Computed values

Compound & Space group & Case & Functional & Remark & Result \\
\hline
Ga-Zn-O in the amorphous phase (Ga:Zn at. ratio 2:1) & - & O atom (bonded to 2 Ga and 1 Zn; 2.65 Å from the defect) at interstitial H (charge -1; as H on metal; nearest metals Ga at 1.6 Å, Ga at 2.1 Å, Ga at 2.9 Å, Zn at 3.1 Å and Zn at 3.2 Å) & LAK on r2SCAN geometries & such values missed their lab check; a learned potential made the glass; usually not the lowest form at this charge; includes a lasting rearrangement of the glass & quadrupole coupling C_Q of ¹⁷O 5.25 MHz \\
In$_{4}$Rb & I4/mmm & r2SCAN structure & r2SCAN & - & mean Fermi velocity 9.49 ×10⁵ m/s \\
the gas-phase reaction Al(iPr-amd)(C2H5)2 → Al(C2H5)2 + iPr-amd & - & iPr-amd: N,N'-diisopropylacetamidinate & r2SCAN+rVV10//PBE0-D3(BJ) & not checked against measurements & reaction enthalpy at 298 K 489.3 kJ/mol \\
non-crystalline HfO$_{2}$ with 6.7 surface OH groups per square nanometer & - & reaction [C6H5S]* + HfCp(NMe2)3 → NMe2* + [C6H5S]Hf(C5H5)(NMe2)2 (HfCp(NMe2)3 = (cyclopentadienyl)tris(dimethylamido)hafnium) at a full inhibitor layer of benzenethiol (bound by PhSH + OH* → C6H5S* + H2O; 4.2 per nm²), 1.19 nm² cell, gas at 10 Pa & transition-state theory on rev-vdW-DF2//r2SCAN+rVV10 & not checked against measurements; a higher saddle may lie on the way; from a constrained structure, not a true saddle; one patch of a glass that a learned potential made; with estimated vibrations & log10 of the rate constant of the reaction from the adsorbed state in s⁻¹ (250 °C) -26.6 \\
gaseous Al(NCO) & - & name: (isocyanato)aluminium & B2GP-PLYP-D3(BJ)//ωB97X-D3(BJ) & not checked against measurements & vertical ionization energy 9.23 eV; adiabatic ionization energy 9.01 eV \\
gas-phase cleavage of the parent ion AsOF$_{2}$⁺ into the fragment ion AsOF⁺ and atomic F & - & - & ωB97M-V//ωB97X-D3(BJ) & not checked against measurements & dissociation energy at 0 K 2.63 eV \\
gaseous CH3NNH & - & - & PBE0-D3(BJ) & - & dipole moment 0.59 D; HOMO energy -6.80 eV; calculated HOMO-LUMO gap 5.62 eV; zero-point energy 149.8 kJ/mol; standard entropy at 298 K 258 J/(mol K) \\
ZnO & - & C on the O site, charge -1, spin 1/2, about C1 symmetry, nucleus: Zn with 1 C at 1.96 Å and 3 O at 1.98 to 2.03 Å, 1.96 Å from the atom with the most spin & HSE06 & the isotropic part lacks core polarization & principal ⁶⁷Zn hyperfine value (smallest in size) 65.2 MHz; principal ⁶⁷Zn hyperfine value (middle in size) 65.9 MHz; principal ⁶⁷Zn hyperfine value (largest in size) 88.2 MHz \\
gas-phase reaction GeCpMe3 → GeCpMe2 + Me & - & - & ωB97M(2)//PBE0-D3(BJ) & - & bond dissociation enthalpy at 298 K 340.3 kJ/mol \\
pristine (111) facet of Cu & - & ordered monolayer of the thiol C6H5F9S (R-SH → RS* + ½ H2, R = 1H,1H,2H,2H-perfluorohexyl), 3.64 molecules per nm², 2 per cell & rev-vdW-DF2 & without the metal adatoms that real thiolates bind & number of gauche bonds in the tails 0 per cell; mean number of bonds to the surface 3 per molecule; mean bond length from the molecule's S to the surface's Cu 2.44 Å \\
C at the coincidence interface of Rh(111) with N-terminated wurtzite AlN(000-1) & - & one solute atom per 0.75 nm², matched at 4:3 surface cells, rotated by 30°, AlN strained by -0.1% and -0.1% & r2SCAN & this method missed its lab check; an idealized interface, with no sites tried inside the AlN; includes a transfer of charge that parted faces wouldn't have & Rice-Wang change in the work of separation per solute atom (negative if embrittling) (solute on the AlN fracture surface) -1.50 eV; change in the work of separation per area (solute on the AlN fracture surface) -0.32 J/m² \\
monolayer NbOCl$_{2}$ in the NbOI$_{2}$ structure & - & at -2% strain along the halogen-bridged axis with the other axis held, relaxed from a polar start & r2SCAN & not checked against measurements & 2D stress along the metal-oxygen chain axis (positive if tensile) -0.11 N/m; 2D stress along the halogen-bridged axis (positive if tensile) -1.53 N/m \\
4H-SiC & P6$_{3}$mc & Pd on the Si site, on the 2b site with 4 C neighbours at a mean 1.89 Å & G₀W₀@r2SCAN + r2SCAN relaxation energies & less sure for a partly filled d or f shell; the host's gap may be too narrow; not converged with the cell's size; not checked against measurements & transition level above valence band (+2/+1) 0.56 eV \\
ordered Hf$_{0.5}$Zr$_{0.5}$O$_{2}$ & Cmmm & Zn interstitial defect, with the pure elements as reservoirs & rev-vdW-DF2 with HSE06 band edges & a lower state may be missing; not checked against measurements & formation energy with Fermi level in mid gap 0.88 eV; most stable charge with Fermi level in mid gap 2 e \\
gas-phase dissociative ionization e⁻ + SnCl4(OMe2) → SnCl4 + Me2O⁺ + 2 e⁻ & - & - & PBE0-D3(BJ)//ωB97X-D3(BJ) & not checked against measurements & thermochemical threshold energy at 0 K 9.92 eV \\
Si & - & substitutional Fe atom, net spin 4 μB at charge 0 and 5 μB at charge -1 & HISS & the spin is unsure; such values missed their lab check & relaxation energy (charge 0, from the geometry of charge -1) 0.08 eV; Huang Rhys factor (charge 0, from the geometry of charge -1) 2.9; effective phonon energy (charge 0, along the 0/-1 configuration coordinate) 29 meV; relaxation energy (charge -1, from the geometry of charge 0) 0.08 eV; Huang Rhys factor (charge -1, from the geometry of charge 0) 2.7; effective phonon energy (charge -1, along the 0/-1 configuration coordinate) 30 meV \\
a-SiO$_{2}$ (4.1 Si-CH$_{3}$/nm²) & - & reaction Mo(CO)6 → MoC6O6(CH3)* (in which the surface's Si-C bond parts, with what it took from the surface in brackets), 1.45 nm² cell, gas at 10 Pa & transition-state theory on ωB97M-V//r2SCAN+rVV10 & r2SCAN+rVV10 missed its lab check on sticking probabilities; may include the release of crowding strain; one patch of a glass that a learned potential made; the slab may have a lower form; with estimated vibrations & log10 of the rate constant of the reaction from the adsorbed state in s⁻¹ (250 °C) -23.7 \\
the gas-phase oxidative addition MoCp(CO)(NO) + CH3CH2I → Mo(C2H5)CpI(CO)(NO) & - & - & PW6B95-D3(BJ)//ωB97X-D3(BJ) (ωB97X-V for some structures) & the same calculation in ωB97M-V missed its lab check on transition metals' reaction enthalpies & reaction enthalpy at 298 K -159.4 kJ/mol \\
isolated Rh atom on free-standing monolayer h-BN with a 55-77 Stone-Wales defect & - & at its deepest site & r2SCAN+rVV10 & the atom heals the defect & height above the sheet's mid-plane -1.97 Å; Bader charge of Rh 0.12 e; Hirshfeld moment of Rh 0.94 μB; net spin moment 1 μB; shortest Rh-N distance 2.12 Å; shortest Rh-B distance 2.28 Å \\
corundum (Al$_{2}$O$_{3}$) & - & Mg–vacancy defect pair (Mg$_\text{Al}$–V$_\text{O}$), charge -1, atom: Mg with 5 O at 1.96 to 2.19 Å, part of the defect & PBEsol ΔSCF on r2SCAN geometries & such values missed their lab check, which had only other elements; the frozen core may make Mg's shifts 10 to 20% too large & core-level Mg 2p binding-energy shift (relative to Mg on Al's site at charge -1) -0.04 eV \\
InGaZnO$_{4}$ in a low-density amorphous state at 5.53 g/cm³ & - & O atom (bonded to 2 In and 1 Ga; 3.83 Å from the defect) at an O vacancy (charge +2; the missing O was bonded to 2 In, 1 Ga and 1 Zn; nearest metals Ga at 2.0 Å, Zn at 2.0 Å, In at 2.2 Å, In at 2.7 Å and In at 2.8 Å) & LAK on r2SCAN geometries & such values missed their lab check; a learned potential made the glass & quadrupole coupling C_Q of ¹⁷O 4.18 MHz \\
SiH$_{2}$F$_{2}$* → SiHF$_{2}$* + H* on Ni/Si-terminated NiSi(111) & - & - & rev-vdW-DF2 & this method missed its lab check & activation barrier from the adsorbed reactant 0.20 eV; energy of the transition state relative to the gas-phase reactant -0.07 eV \\
Si$_{28}$B$_{6}$P$_{4}$O$_{75}$ model of BPSG with three B and two P for every 14 Si & - & reaction B-O + HCl → B-Cl + H-O of one molecule with one B-O bond, at one 1.35 Å bond picked as typical, with the attacked B bonded to 3 O, and the leaving O to 1 B and 1 Si at an angle of 142° to the bond & r2SCAN+rVV10 & the glass is a bond-switching model; the highest of 2 saddles & calculated gap of the cell at Γ (at the transition state) 5.66 eV \\
third transition state in the aqueous cleavage of the Sc-O bond of Sc(OH)2(H2O)-OSc(OH)2(H2O) (a cluster model of Sc2O3) by H2O2 (keeping its O-O bond) & - & 3 further explicit waters, etchant at 1 mol/L, a path on which the metal first binds the new group; at this point: Sc-O breaks & B3LYP-D4/C-PCM & - & Sc-O distance (bond to the leaving group) 3.009 Å; magnitude of the imaginary frequency 95 cm-1 \\